First-principles data

Formula	Case	Method	Remark	Binding energy relative to the free atom (positive = bound) [eV]
single W adatom on Si(111), with one CH3 on each top Si atom	unreacted with the surface	HSE06+D3(BJ)//r²SCAN+rVV10	the same calculation in r2SCAN+rVV10 missed its lab check; rests on an intact structure that is metastable against reacting with the surface	0.38